Simulation summary

r2SCAN run on BaPtIn in #198 finished: ε2^inter(3 eV) = 11, ε2^inter(5 eV) = 4.3
r2SCAN run on PrTl in Pm-3m finished: D(EF) = 0.61 per eV per atom
HSE06 run on Na7O2I3 in #139 finished: calculated Eg^dir = 3.56 eV, calculated band gap including spin-orbit coupling = 3.50 eV, calculated minimum vertical band gap in the presence of SOC = 3.50 eV
r2SCAN run on Co2Ni5Pt4 in #12 finished: site-projected magnetic moment of Co = 2.17 μB
r2SCAN shifted to the HSE06 gap run on Pm6ReO12 in R-3 finished: refractive index n (λ → ∞) = 2.09, ε∞ = 4.38, real part of the complex refractive index at 589 nm = 2.12, Δn (long-wavelength limit) = 0.045, optical anisotropy Δn (589 nm) = 0.033, E_onset (direct absorption, α = 1/μm) = 1.73 eV
r2SCAN run on CePt2B in #180 finished: ε2^inter(0.5 eV) = 51, ε2^inter(0.75 eV) = 36, ε2^inter(1 eV) = 37, ε2^inter(1.25 eV) = 32, ε2^inter(1.5 eV) = 25, ε2^inter(2 eV) = 16
r2SCAN run on Ni5Cu2Ga2 in #12 finished: hyperbolic window width = 0.00 eV, mean ε2 over 800–2500 nm (interband only, no Drude term) = 47
r2SCAN run on Sc2Mg8Ag in #123 finished: V/N = 22.7 Å³/atom
r2SCAN+rVV10 shifted to the HSE06 gap run on KLiPuBr5 in #15 finished: E_onset (direct absorption, α = 1/μm) = 3.63 eV, calculated absorption onset energy minus bandgap = 0.31 eV, E_onset (direct absorption, α = 10/μm) = 5.76 eV, direct contribution to the absorption coefficient at 589 nm = 0.00 per μm, ideal solar cell efficiency η (thickness L = 0.5 μm, direct absorption) = 1.0 %
r2SCAN run on VCr5Mn6 in #65 finished: net magnetic moment μ = 0.35 μB per atom
r2SCAN run on ordered ScHf0.5Zr0.5As2 in #10 finished: small-sphere absorption in water over the 400–700 nm range = 13 μm²/μm³, small-sphere absorption in water over the 700–1350 nm range = 12 μm²/μm³
HSE06 run on CaAuScTe3 in #63 finished: calculated Eg^dir = 0.98 eV, calculated band gap including spin-orbit coupling = 0.66 eV, calculated minimum vertical band gap in the presence of SOC = 0.77 eV